DFT results

At the TASK level, the InCuAuPt (100) surface (I4̄m2) (film thickness 9.9 Å) shows a work function of 4.07 eV.

According to TM, a Mo atom occupying a Hf lattice site (Mo_Hf) (site 2 of 3) in Ti₃Hf₃C₂N₄ (P3m1) (site fraction 1/12) has a density of states within about 0.4 eV of the Fermi level of 0.301 states/eV per atom.

At the LDA level, a (0001) film of Fe2Co2Ge (about 12 Å thick (on the ordered crystal's own axes), with Mn for the outermost Fe) shows a net magnetic moment of 1.48 μB per atom.

At the r²SCAN+SOC level, the Ta₂TiGe₂ (100) surface (P4/mbm) (film thickness 13.4 Å) shows a density of states within about 0.2 eV of the Fermi level of 0.558 states/eV per atom.

According to PBEsol, a two-dimensional crystal of CoTaTe₅ (Cmcm) (1L) has a density of states within about 0.2 eV of the Fermi level of 0.607 states/eV per atom.

At the HSE06 level, CdAl4Sb4Se (Cm) shows a computed band gap of 1.49 eV.

At the PBEsol level, the Ni₂PtCo₃Fe₄ (110) surface (P4mm) (film thickness 4.0 Å) shows a surface energy of 2.32 J/m².

According to r2SCAN, Sn₄Cu₅Au (P1) has a lattice constant a of 4.117 Å, a lattice constant b of 5.304 Å and a lattice constant c of 8.237 Å.

At the HSE06 level, Co₄La₂SiGeN₂ (Amm2) (remark: doubtful) shows a volume of 14.9 Å³ per atom.

At the PBEsol level, the Ru₅Hf₄Y (110) surface (P4/mmm) (film thickness 6.9 Å) shows a work function of 4.36 eV.

At the r2SCAN level, VRb₂F₂Br₄ (I4/mmm) shows a hole mass (harmonic mean over directions) of 4.162 m_e and a largest spin moment on one atom of 0.984 μB.

At the PBEsol level, the LaRbS₂ (112̄0) surface (R3̄m) (film thickness 4.3 Å) shows an electron affinity of 1.77 eV.

At the PBEsol level, the Pt₂Te (101̄1) surface (P6₃/mmc) (film thickness 12.6 Å) shows a density of states within about 0.2 eV of the Fermi level of 0.539 states/eV per atom.

At the PBEsol level, NiCo₈Pd₂ (C2/m) shows a volume of 11.3 Å³ per atom.

At the LDA level, Si substituting for Sn in SnGe6 (P-1) (1 in 4) shows a substitution energy of -0.11 eV.

At the r2SCAN level, TaPt (Cmcm) shows a lattice constant a of 2.804 Å, a lattice constant b of 10.38 Å, a lattice constant c of 4.573 Å, a density of 18.77 g/cm³, a mean distance to the nearest neighbour of 2.725 Å and a shortest distance between two atoms of 2.725 Å.

At the TM level, substitutional Sb (Sb_Fe) in bcc Fe (site fraction 1/32) shows a density of states within about 0.4 eV of the Fermi level of 0.847 states/eV per atom, a spin polarisation near the Fermi level of 29.55 %, a net spin moment of the cell of 67.47 μB and a largest spin moment on one atom of 2.253 μB.

At the r2SCAN level, a neutral Lu vacancy defect (Vac_Lu) in α-W₂LuKO₈ (48-atom supercell, referenced to the pure elements) shows a formation energy of 15.67 eV.

According to MACE-MPA-0 (machine-learned potential), a Te atom occupying a S lattice site (Te_S) (site 2 of 2) in Cu₂B₂S₃Se (C2) (site fraction 1/12) has a substitution energy of 1.57 eV.

According to HISS, Li substituting for W in W (Im-3m) (1 in 32) has a density of states within about 0.4 eV of the Fermi level of 0.277 states/eV per atom.

At the v2-sregTM level, Au₄K₄Se₇S (Imm2) shows a hole mass (harmonic mean over directions) of 1.846 m_e.

At the vdW-DF3-opt2 level, CuAuBa₂ (Amm2) shows a density of states within about 0.4 eV of the Fermi level of 0.719 states/eV per atom.

At the PBEsol level, CaRhCoP2 (I-4m2) shows a transverse speed of sound in a polycrystal of 3.619 km/s and an elastic Debye temperature of 490.9 K.

According to mBEEF, a neutral In vacancy defect (Vac_In) (site 1 of 5) in Sn₃GaIn₁₂ (P4/mmm) (32-atom simulation cell) has a density of states within about 0.4 eV of the Fermi level of 0.487 states/eV per atom.